Calculated properties

transition-state theory on r2SCAN+rVV10 run on amorphous GeO2, one HF molecule, at one cell's bottleneck, in a ring of 9 Ge and 9 O atoms, centred 2.43 Å from the nearest atom of the undisturbed glass, closest contact H to O 1.75 Å (remark: not checked against measurements; a learned potential made the glass; may hold only below about 10^1 Pa; uncertain by an order of magnitude or more; a real film may be far more permeable) finished: cell-specific log10 permeability (mol/(m s Pa), dilute gas, T = 25 °C) = -12.5
HSE06 ΔSCF on r2SCAN+rVV10 geometries run on (0001) surface of α-quartz (SiO2) with 9.7 geminal silanol groups per nm², F atom (bonded to Si; one of 2 alike) of intact adsorbed SiF2, coverage 0.70 per nm² (remark: its lab check passed, but had no case like this) finished: F 1s binding energy (referenced to the vacuum level of the adsorbate-free surface, calibrated to one measured line) = 691.19 eV
r2SCAN+rVV10 run on short-circuited Ru/wz-AlN/Ru heterostructure with all layers (0001)-oriented, 8 cation planes thick, hcp Ru strained to fit the film, abrupt single-domain model, with 2/3 N added for each outermost cation at its top interface, polarized away from the top interface, at the interface that the polarization points away from (remark: not checked against measurements) finished: interface distance d from the film's terminal cations to the electrode's first atomic layer = 3.21 angstrom, first-layer buckling of the electrode = 0.05 angstrom, total Bader charge in the interface-side half of the electrode slab = 5.01 e/nm², average Bader charge of the film's outermost N atoms = -1.34 e, z(outermost N) − z(outermost cations) in the film (z pointing outward) = 1.99 angstrom
r²SCAN run on MgZnO2 [Pmc21], copper-on-zinc substitution, an ordered alloy finished: Q_Bader(Cu), q = +1 = 1.32 e, Q_Bader(Cu), q = 0 = 1.13 e, Q_Bader(Cu), q = -1 = 0.63 e